When the originally adsorbate-free (001) facet of anatase TiO2 after an uptake of 0.8 HCl per nm² (1.28 nm² supercell) is calculated with r2SCAN+rVV10 (remark: a rebuilt layer, which a real surface needn't reach; from a provisional projection; the starting surface has a lower form), the mean H-O ICOHP (added H bonded to 1 O) is -9.24 eV and the mean H-O bond order ICOBI (added H bonded to 1 O) is 0.70.
When initially clean rutile GeO2(110) with 2.8 adsorbed HBr molecules per nm² (1.07 nm² supercell) is calculated with r2SCAN+rVV10 (remark: from a provisional projection; sensitive to the slab's thickness), the mean H-O ICOHP (added H bonded to 1 O) is -8.71 eV and the mean H-O bond order ICOBI (added H bonded to 1 O) is 0.71.